Calculated properties

1. ordered Y$_2$NiAl$_{0.25}$Ga$_{0.75}$ [I4/mmm]: PBEsol enthalpy of formation -0.47 eV per atom